Simulation summary

When (H3O)2(NO2)(NO3)3 (space group P21) is calculated with r2SCAN+rVV10, the shear elastic modulus is 6 GPa and the modulus of elasticity in tension is 17 GPa. When actinium tantalum oxide (AcTaO4) (space group Cmc2_1, No. 36) is calculated with DFT (r2SCAN), the density is 9.18 g cm⁻³, the ΔE vs. competing phases is -86 meV/atom and the E_coh is 7.34 eV atom⁻¹. We ran r2SCAN+rVV10 on CsBaAu2Sb2 (space group P-3m1) (remark: 35% if the elements aren't told apart) and found that its proportion of the equilibrium particle surface occupied by the dominant facet type is 22 %. We ran r2SCAN+rVV10 on cobalt telluride (CoTe3) (space group P2_1/c, No. 14) and found that its magnetic moment per atom is 0.00 μB per atom. We ran DFT (r2SCAN) on the (20-21) surface of Pd-Pt-In compound PdPtIn2 (space group P-3m1, No. 164) and found that its surface energy σ is 1.07 J/m2. We ran hybrid DFT (HSE06) on Sr2Si5N8 (space group Pmn2_1, No. 31) and found that its calculated energy band gap is 4.47 eV. When it is measured, the optical gap is 4.4 eV (approximate, reflection spectrum). When Si3C3H4 (space group Imm2, No. 44) is calculated with DD-r2SCANH, the calculated energy band gap is 4.55 eV. When NaNbO2 (space group P63/mmc) is calculated with hybrid DFT (HSE06), the calculated energy band gap is 2.28 eV. We ran DFT (r2SCAN) on the (10-14) surface of YZrN2 (space group R-3m) and found that its electron work function is 1.72 eV. When the (001) surface of titanium vanadium germanide (TiVGe) (space group P4/nmm, No. 129) is calculated with DFT (r2SCAN), the Ead (intact CH4, r2SCAN) is -0.18 eV. We ran r2SCAN+rVV10 on ordered Ba0.75Sr0.25Ag2SiS4 (space group P-42m, No. 111) and found that its magnetic moment per atom is 0.00 μB per atom. We ran r2SCAN+rVV10 on the (210) surface of Ba-Ti-Bi compound Ba4TiBi4 (space group P4_2/nmc, No. 137) and found that its surface energy σ is 0.50 J/m2.